Simulation summary

CoFeRu4Sc6 in P4/mmm, No. 123, 2/2 superlattice | r2SCAN (remark: doubtful) | net spin moment 0.12 Bohr magnetons per atom